Q: What does DFT (PBEsol) give for CsLaRu4As4 (space group P4/mmm)?
A: The crystal density is 7.67 g/cc, the formation energy with respect to competing phases is -5 meV/atom and the N(EF) is 0.42 per eV per atom.